DFT results

dimolybdenum carbide (space group Pbcn, No. 60), Znᵢ diffusion, axes a < c < b / PBEsol on r2SCAN geometries (remark: not checked against measurements) / migration barrier (along [001]): 1.54 eV / migration barrier (in all three dimensions): 2.56 eV / solution energy at the highest saddle (against bulk Zn): 5.91 eV
Al1 C1 Ti2 (space group P6₃/mmc, No. 194), vacancy-mediated bismuth diffusion, occupying the Al lattice site, associated with a missing Al atom / PBEsol on r2SCAN geometries (remark: not checked against measurements; activation energies built on it missed their lab check) / migration barrier (within the (001) plane): 0.88 eV / top of the highest hop in which the guest moves (above the lowest guest-vacancy pair): 0.79 eV
diffusion of the pair of substitutional C and a vacancy on Si sites along the (112)[1-10] symmetric tilt grain boundary in C11b WSi2 / RPBE (remark: not checked against measurements) / migration barrier (along [1-10]): 3.50 eV / migration barrier (along [11-1]): 2.54 eV / migration barrier in the easiest direction minus the bulk's: 0.76 eV / migration barrier in the easiest direction minus the bulk's, plus the segregation energy: -2.48 eV
NbC (space group Fm-3m), Zn migration by the interstitial mechanism / PBEsol on r2SCAN geometries (remark: not checked against measurements; the ideal crystal is unstable in this method) / migration barrier (in all three dimensions): 2.26 eV / solution energy at the highest saddle (against bulk Zn): 9.35 eV
rhodium aluminide (space group Pm3̄m, No. 221), vacancy-mediated iridium diffusion, starting from Ir_Al + V_Al, lowest-energy pair with Ir moved to the Rh site / DFT-r2SCAN (remark: not checked against measurements; an upper bound; activation energies built on it missed their lab check) / migration barrier (in all three dimensions): 2.39 eV / top of the highest hop in which the guest moves (above the lowest guest-vacancy pair): 2.03 eV
diffusion of the interstitial H along the Σ9 (221)[1-10] symmetric tilt grain boundary in CsCl-type RuAl / DFT-r2SCAN (remark: not checked against measurements) / migration barrier (along [1-10]): 0.42 eV / migration barrier (along [11-4]): 0.71 eV / migration barrier in the easiest direction minus the bulk's: 0.23 eV / migration barrier in the easiest direction minus the bulk's, plus the segregation energy: -0.22 eV
ruthenium monosilicide (space group Pm3̄m, No. 221), vacancy-mediated tantalum diffusion, occupying the Si lattice site, associated with a missing Si atom / RPBE on r2SCAN geometries (remark: not checked against measurements; activation energies built on it missed their lab check) / migration barrier (in all three dimensions): 4.11 eV / top of the highest hop in which the guest moves (above the lowest guest-vacancy pair): 4.11 eV
MoSi2 (space group I4/mmm), Be migration by the vacancy mechanism, on Si's site, paired with a vacancy of Si / DFT-r2SCAN (remark: not checked against measurements; activation energies built on it missed their lab check) / migration barrier (within the (001) plane): 0.53 eV / upper bound on the migration barrier (in all three dimensions): 1.62 eV / top of the highest hop in which the guest moves (above the lowest guest-vacancy pair): 0.53 eV
niobium mononitride (space group P6̄m2, No. 187), Taᵢ diffusion / optB86b-vdW on r2SCAN geometries (remark: not checked against measurements; the whole cell distorts, so it may depend on the cell's size; a lower path may be missing) / migration barrier (along [001]): 2.65 eV / migration barrier (in all three dimensions): 2.69 eV / solution energy at the highest saddle (against bulk Ta): 13.89 eV
RhSi (space group Pnma), Pt migration by the vacancy mechanism, on Rh's site, paired with a vacancy of Rh, axes b < a < c / DFT-r2SCAN (remark: not checked against measurements; activation energies built on it missed their lab check) / migration barrier (along [010]): 3.06 eV / upper bound on the migration barrier (within the (001) plane): 3.09 eV / upper bound on the migration barrier (in all three dimensions): 3.51 eV / top of the highest hop in which the guest moves (above the lowest guest-vacancy pair): 3.06 eV
Ru1 Ti1 (space group Pm3̄m, No. 221), vacancy-mediated manganese diffusion, occupying the Ru lattice site, associated with a missing Ru atom / RPBE on r2SCAN geometries (remark: not checked against measurements; an upper bound; activation energies built on it missed their lab check) / migration barrier (in all three dimensions): 3.88 eV / top of the highest hop in which the guest moves (above the lowest guest-vacancy pair): 3.04 eV
diffusion of the pair of substitutional S and a vacancy on Si sites along the coincidence interface of tetragonal MoSi2(110) with Ta-terminated WC-type TaN(0001), coincidence-site match of 4:9 surface cells, θ = 0.1°, TaN strain 2.8%, 2.5% / DFT-PBEsol (remark: the same calculation in r2SCAN missed its lab check; an idealized interface) / migration barrier (along [-111]): 2.66 eV / migration barrier (in the plane, perpendicular to [-111]): 2.80 eV / migration barrier in the easiest direction minus the bulk's: 1.54 eV / migration barrier in the easiest direction minus the bulk's, plus the segregation energy: -0.39 eV